Calculated properties

According to r2SCAN-D4//ωB97X-D3(BJ), gaseous Zr(SH) (name: (sulfanyl)zirconium) (remark: not checked against measurements; a ground state's spin is unsure; the neutral has a lower form) has a vertical ionization energy of 6.58 eV, an adiabatic ionization energy of 6.47 eV, a vertical electron affinity of 0.81 eV and an adiabatic electron affinity (the anion is rearranged) of 2.55 eV.

At the r2SCAN on r2SCAN+rVV10 geometries level, a Br atom (bonded to Hf; one of 4 alike) of intact adsorbed HfBr4 on Si0.5Ge0.5(100)-(2×1), with one H on each dimer atom (coverage 0.82 per nm²) (remark: one random arrangement of the alloy) shows a Bader charge of Br (ground state) of -0.55 e, a Bader charge of Br (with the core hole, counting its charge) of 0.12 e, an adsorbate's gain of Bader electrons with the core hole (which overstates the charge transfer) of 0.17 and a range of the initial-state Br 3d5/2 shifts over the like atoms (highest less lowest) of 0.19 eV.

At the DFT-LDA level, a parallel bilayer of MoSe2 in AbA BcB stacking (under a vertical pressure of 2 GPa, sites lettered from the bottom, anions in capitals) (remark: not checked against measurements) shows an interlayer spacing between the facing atomic planes of 2.848 Å, an electrostatic potential step (vacuum above minus below) of -96.0 mV, an interlayer shear mode of rigid layers of 26.1 cm-1, an interlayer breathing mode of rigid layers of 41.6 cm-1, a splitting of the top two valence bands at K of 110 meV and a mean electrostatic potential at the upper layer's atoms minus the lower's of -90.4 mV.

At the ωB97X-D3(BJ) level, the reactant complex (RC) for the ligand-exchange reaction RhCl(PF3)2 + SiH2Cl2 → RhH(PF3)2 + SiHCl3 in the gas phase (multiplicity = 1) shows an entropy at 298 K and 1 bar relative to the separated reactants of -176.2 J/(mol K), a Rh-Si distance (additional bond between the two reactants) of 2.31 Å, a Rh-Si Mayer bond order (additional bond between the two reactants) of 0.84 and a total Hirshfeld charge on the first reactant's atoms of 0.09 e.

According to harmonic transition-state theory on RPBE//rev-vdW-DF2, the elementary step H2O* → OH* + H* on O-covered Ru(10-15) with 13.3 preadsorbed O atoms per nm² (lateral cell area: 1.35 nm²) (remark: the barrier may be too high, as the path starts above the reactants' lowest state; the layer rearranges into a higher form than its reference, and a lower one may exist; the search may have missed a lower arrangement of the layer) has a log10 of the reaction probability per collision from the gas (300 °C, if the layer doesn't block it) of -18.3.

At the detailed balance with unit sticking on RPBE//rev-vdW-DF2 level, CHCCHCHCCH(ads) on W(110) (remark: the same calculation in rev-vdW-DF2 missed its lab check on binding energies) shows a log10 of the desorption rate constant in s⁻¹ (200 °C) of -54.1, a log10 of the desorption rate constant in s⁻¹ (300 °C) of -41.0 and a log10 of the desorption rate constant in s⁻¹ (400 °C) of -31.8.

At the PBE0-D3(BJ)/SMD//B3LYP-D4 level, Ge–Si bond oxidation in Ge(SiH3)(OH)2-SiH3 (SiGe model cluster) by aqueous HO2⁻ (reactants plus 6 explicit H2O, etchant conc. 1 M, multistep oxidative route) (remark: this method missed its lab check; the change with temperature is unreliable; ωB97M-V's barriers for Ge and SiGe are far above those from measured etch rates) shows a log10 of the Eyring rate per bond in s⁻¹ (80 °C, 1 mol/L of etchant) of 8.2.

At the r2SCAN on r2SCAN+rVV10 geometries level, reacted F2 (split into 2 × F (on Si)) on F-terminated Si(100)-(2×1) (one F per dimer atom) (adsorption density 0.85 nm⁻²) (remark: other products may be lower) shows a shift of the vacuum level by the adsorbate (relative to the adsorbate-free surface) of 0.01 eV.

At the r2SCAN+rVV10 level, t-phase ZrO2 (P42/nmc) with 6.25% Ga (cation-site basis) and 1.56% compensating O vacancies (O-site basis) (on a (001) polar-phase template at 0% epitaxial strain, in its own energetically favored orientation, one Zr30Ga2O63 quasirandom configuration) (remark: not checked against measurements) shows a mean optical permittivity of 4.99.

According to HSE06-D3//r2SCAN+rVV10, Ru(acac)3 adsorbed on amorphous Si3N4 with 4.3 NH2 and 4.3 NH per nm² (intact molecule, surface coverage 0.43 nm^-2) (remark: not checked against measurements; one small patch, and a learned potential made the glass; the surface is metastable, as it has a lower form) has an adsorption energy (negative if bound) of -1.26 eV.

At the r2SCAN-D4//PBE0-D3(BJ) level, the gas-phase reaction B(CH2tBu)Cl2 → BCl2 + CH2tBu (remark: not checked against measurements) shows a bond dissociation enthalpy at 298 K of 391.6 kJ/mol.

At the B2GP-PLYP-D3(BJ)//ωB97X-D3(BJ) level, gaseous PdI2 (name: palladium diiodide) (remark: not checked against measurements) shows a vertical ionization energy of 8.84 eV, an adiabatic ionization energy (the cation is rearranged) of 8.84 eV and an adiabatic electron affinity of 3.59 eV.